Calculations on an atomically thin sheet of CdI2 with PBEsol yield an electron affinity of 3.9 eV.
Calculations on an atomically thin sheet of ZnCl2 with WC yield an electron affinity of 3.1 eV.
With HSE06@PBE, we obtain for an atomically thin sheet of BiSb3Se3Te3 (remark: doubtful) an electron affinity of 4.4 eV.
Calculations on a sheet of Ga2TeSe with PBEsol (remark: doubtful) yield an electron affinity of 3.8 eV.
Calculations on an atomically thin sheet of In6Se5S with PBE+D3(BJ) (remark: doubtful) yield an electron affinity of 4.2 eV.
Calculations on an atomically thin sheet of TiS2 (on the lattice of SnS2) with PBEsol yield an electron affinity of 5.7 eV.
With PBE, we obtain for an atomically thin sheet of ordered W0.5Mo0.5S2 (+1.5% uniaxial strain in its plane, at right angles to a shortest lattice vector, other dimensions held) an electron affinity of 4.1 eV.
Calculations on a sheet of SnGePCl (+1.5% biaxial strain in its plane) with HSE03 yield an electron affinity of 4.3 eV.